Computed values

Q: What does RPBE on rescaled r²SCAN geometries give for a pair of substitutional Co and Ti atoms on the Cu sublattice of Cu in Fm-3m (108-site cell, d_pair = 4.39 Å, site-to-site distance 4.37 Å, 2 host neighbors in common) (remark: the same calculation in r2SCAN missed its lab check on indium's pairs in Cu and Ag)?
A: The binding energy (positive if they attract) is 0.049 eV.

Q: What does PBEsol on rescaled r²SCAN geometries give for the N–N interstitial–interstitial complex in AlRu in Pm-3m (structure type: CsCl, supercell size: 108 sites) (remark: not checked against measurements)?
A: The binding energy (of the most stable configuration found, positive if they attract) is -0.047 eV.

Task: estimate the PBEsol on rescaled r²SCAN geometries result for the C-O pair (interstitial C and interstitial O) in Rh in Fm-3m (108-site supercell, 2.24 Å apart, sharing 3 host neighbours, C beside 6 Rh, O beside 4 Rh) (remark: not checked against measurements; may not be converged with the cell's size).
Answer: binding energy (positive if they attract) -1.401 eV

Q: What does RPBE on rescaled r²SCAN geometries give for an interstitial oxygen atom paired with a substitutional phosphorus atom on the ruthenium site in Ru in P6_3/mmc (96-atom host supercell, defects separated by 1.67 Å, no host atom adjacent to both, 3 ruthenium atoms next to the oxygen) (remark: not checked against measurements)?
A: The binding energy (positive if they attract) is 1.320 eV.

Q: What does r²SCAN+rVV10 give for one H atom on free-standing graphene with a divacancy whose 4 rim atoms are replaced by N and O in turn (remark: barely checked against measurements)?
A: The binding energy (at its deepest site, against the free atom, positive if bound) is 3.19 eV, the energy relative to ½ H2 (at its deepest site) is -0.86 eV and the energy relative to an adatom on the pristine sheet (at its deepest site) is -2.34 eV.

Q: What does PBEsol on rescaled r²SCAN geometries give for the As-F complex (substitutional As and off-center substitutional F on two Si sites) in NiSi in Pnma (structure type: MnP, supercell size: 96 sites) (remark: not checked against measurements; may include binding to the vacancy beside F; the interaction reaches far, so further shells and periodic images may matter)?
A: The binding energy (of the most stable configuration found, positive if they attract) is 0.299 eV.

Task: estimate the r²SCAN result for the defect pair of interstitial oxygen and off-center chlorine substituting for aluminum in copper dialuminide in #140 (θ-phase structure, supercell of 96 sites, pair separation 5.88 Å, no shared host neighbors, Cl with 3 Al neighbors, O with 4 Al neighbors) (remark: not checked against measurements; the lone Cl has another site of nearly the same energy; may include binding to the vacancy beside Cl; may not be converged with the k-mesh).
Answer: binding energy (positive if they attract) 0.046 eV

Q: What does RPBE on r²SCAN+rVV10 geometries give for one Sn atom on a free-standing 1H-WSe2 monolayer with an Se tetravacancy, two adjacent sites vacant in both the top and bottom faces (remark: the same calculation in r2SCAN+rVV10 missed its lab check)?
A: The binding energy (at its deepest site, against the free atom, positive if bound) is 2.61 eV, the energy relative to the free atom (at the transition state for passing through) is -0.74 eV, the energy relative to an adatom on the pristine sheet (at its deepest site) is -2.15 eV and the energy relative to an adatom on the pristine sheet (at the transition state for passing through) is -0.28 eV.

Q: What does r²SCAN give for the Cu-O pair (Cu on Co's site and interstitial O) in Co in Fm-3m (108-site supercell, 2.00 Å apart, sharing 4 host neighbours, O beside 5 Co) (remark: not checked against measurements; r2SCAN overstates cobalt's moment)?
A: The binding energy (positive if they attract) is -0.016 eV.

Q: What does PBEsol on rescaled r²SCAN geometries give for interstitial O paired with Si substituting for Mo in Mo in Im-3m (108-atom host supercell) (remark: not checked against measurements; the interaction reaches far, so further shells and periodic images may matter)?
A: The binding energy (of the most stable configuration found, positive if they attract) is 0.822 eV.

Task: estimate the RPBE-D3(0) on r²SCAN+rVV10 geometries result for graphene (free-standing) with a divacancy whose 4 rim atoms are N instead of C, plus one F atom (remark: barely checked against measurements).
Answer: binding energy (at its deepest site, against the free atom, positive if bound) 1.75 eV, energy relative to ½ F2 (at its deepest site) -0.77 eV and energy relative to an adatom on the pristine sheet (at its deepest site) -0.21 eV

Q: What does r²SCAN+rVV10 give for graphene (free-standing) with a divacancy whose 4 rim atoms are N instead of C, plus one Br atom (remark: barely checked against measurements)?
A: The binding energy (at its deepest site, against the free atom, positive if bound) is 0.70 eV, the energy relative to ½ Br2 (at its deepest site) is 0.45 eV and the energy relative to an adatom on the pristine sheet (at its deepest site) is 0.04 eV.

Task: estimate the r²SCAN+rVV10 result for one Hf atom on free-standing monolayer 1H-WSe2 with a vacancy of one W and three of its Se neighbours (cut from the upper face) (remark: this method missed its lab check).
Answer: binding energy (at its deepest site, against the free atom, positive if bound) 8.47 eV, energy relative to bulk Hf (at its deepest site) -1.78 eV and energy relative to an adatom on the pristine sheet (at its deepest site) -6.69 eV

Task: estimate the r²SCAN+rVV10 result for V/GaS monolayer with one upper-face S monovacancy (one V atom, no substrate) (remark: this method missed its lab check).
Answer: binding energy (at its deepest site, against the free atom, positive if bound) 4.03 eV, energy relative to the free atom (at the transition state for passing through) -1.27 eV, energy relative to bulk V (at its deepest site) 0.88 eV, energy relative to bulk V (at the transition state for passing through) 3.64 eV, energy relative to an adatom on the pristine sheet (at its deepest site) -2.53 eV and energy relative to an adatom on the pristine sheet (at the transition state for passing through) 0.23 eV